With N12, we obtain for alpha-calcium fluoride (+2% biaxial strain in the (110) plane) an elastic strain energy of 3.643 meV per atom and an average in-plane normal stress (+ tensile, − compressive) of 2.738 GPa.
Calculations on NaBO2 (Cmc21) (+1.5% uniaxial strain along [010]) with PET-OMat-S+D3(BJ) (machine-learned potential) (remark: doubtful: it relaxed to a cell whose proportions differ from the given one's by over 8%) yield an elastic strain energy of 0.638 meV per atom and an applied uniaxial stress (σ > 0 for tension) of 1.241 GPa.
Calculations on InGa2P3 (I-4m2) (-1.2% biaxial strain in the (001) plane) with DFT-r2SCAN yield an elastic strain energy of 2.703 meV per atom and an average in-plane normal stress (+ tensile, − compressive) of -1.594 GPa.
Calculations on LaIBr2 (Cmc21) (+1% uniaxial strain along [100]) with rVV10 yield an elastic strain energy of 0.478 meV per atom and an applied uniaxial stress (σ > 0 for tension) of 0.439 GPa.
With DFT-PBEsol, we obtain for Cu2SiS3 (Imm2) (-1.5% biaxial strain in the (010) plane) an elastic strain energy of 4.063 meV per atom and an average in-plane normal stress (+ tensile, − compressive) of -2.571 GPa.
With MACE-MPA-0 (machine-learned potential), we obtain for wolframite indium tantalate (P2/c) (+4.5% shear strain between [100] and [010]) an elastic strain energy of 4.188 meV per atom and a shear component of the stress tensor of 2.442 GPa.
Calculations on palladinite (palladium(II) oxide) (+2% uniaxial strain along [001]) with DFT-PBEsol yield an elastic strain energy of 2.514 meV per atom and an applied uniaxial stress (σ > 0 for tension) of 3.433 GPa.
Calculations on SiGe (P-4m2) (+1% uniaxial strain along [100]) with GFN1-xTB (tight binding) yield an elastic strain energy of 0.733 meV per atom and an applied uniaxial stress (σ > 0 for tension) of 1.010 GPa.
With WC, we obtain for SrO3 (Aea2) (+4.5% shear strain between [100] and [010]) an elastic strain energy of 2.861 meV per atom and a shear component of the stress tensor of 1.433 GPa.
Calculations on MgHgZnCdTe4 (Cm) (-2% biaxial strain in the (010) plane) with r2SCAN+D4+SOC yield an elastic strain energy of 5.383 meV per atom and an average in-plane normal stress (+ tensile, − compressive) of -1.285 GPa.
Calculations on CaHOF (R3m) (-0.8% biaxial strain in the (0001) plane) with DFT-PBEsol yield an elastic strain energy of 0.697 meV per atom and an average in-plane normal stress (+ tensile, − compressive) of -1.054 GPa.
Calculations on In2AlN3 (P-3m1) (-1.6% biaxial strain in the (0001) plane) with CHGNet 0.3.0 (machine-learned potential) yield an elastic strain energy of 5.046 meV per atom and an average in-plane normal stress (+ tensile, − compressive) of -4.515 GPa.
Calculations on NaLi2AgI4 (I-42m) (-3% uniaxial strain along [110]) with MACE-MPA-0 (machine-learned potential) yield an elastic strain energy of 0.893 meV per atom and an applied uniaxial stress (σ > 0 for tension) of -0.270 GPa.
With optPBE-vdW, we obtain for Ca2InSbO6 (C2/m) (+0.8% biaxial strain in the (100) plane) an elastic strain energy of 1.274 meV per atom and an average in-plane normal stress (+ tensile, − compressive) of 2.134 GPa.
With DFT-PBEsol, we obtain for magnesium silicide (Fm-3m) (+1% uniaxial strain along [111]) an elastic strain energy of 0.704 meV per atom and an applied uniaxial stress (σ > 0 for tension) of 1.069 GPa.
With PET-OMat-S (machine-learned potential), we obtain for strontium thioaluminate (I422) (-1.6% biaxial strain in the (110) plane) an elastic strain energy of 3.492 meV per atom and an average in-plane normal stress (+ tensile, − compressive) of -1.482 GPa.
Calculations on SrAlInSnO6 (R3) (+2% biaxial strain in the (11-20) plane, other dimensions held) with DFT-r2SCAN yield an elastic strain energy of 8.345 meV per atom and an average in-plane normal stress (+ tensile, − compressive) of 4.413 GPa.
With DFT (LDA), we obtain for Pb3MgSe2Te2 (R3m) (+2% biaxial strain in the (10-10) plane) an elastic strain energy of 5.591 meV per atom and an average in-plane normal stress (+ tensile, − compressive) of 1.581 GPa.
With MACE-MPA-0 (machine-learned potential), we obtain for PtPdNi2Si2 (P4mm) (+0.8% uniaxial strain along [001]) an elastic strain energy of 0.526 meV per atom and an applied uniaxial stress (σ > 0 for tension) of 1.634 GPa.
With PET-OMAD-S (machine-learned potential), we obtain for rhombohedral aluminium carbide (R-3m) (+1.2% uniaxial strain along [11-20]) an elastic strain energy of 1.268 meV per atom and an applied uniaxial stress (σ > 0 for tension) of 2.928 GPa.
With WC, we obtain for tantalum phosphide (I41md) (-2.4% uniaxial strain along [110]) an elastic strain energy of 12.05 meV per atom and an applied uniaxial stress (σ > 0 for tension) of -10.38 GPa.
With PET-OMat-S (machine-learned potential), we obtain for SrCa2F6 (P-31m) (+0.8% biaxial strain in the (0001) plane) an elastic strain energy of 0.504 meV per atom and an average in-plane normal stress (+ tensile, − compressive) of 0.580 GPa.
Calculations on Al3NPAs (P3m1) (+2% uniaxial strain along [1-100], other dimensions held) with vdW-DF2 yield an elastic strain energy of 1.142 meV per atom and an applied uniaxial stress (σ > 0 for tension) of 0.434 GPa.
With DFT-r2SCAN, we obtain for MgCdZn2S4 (P-42m) (+2% biaxial strain in the (001) plane, other dimensions held) an elastic strain energy of 7.522 meV per atom and an average in-plane normal stress (+ tensile, − compressive) of 2.661 GPa.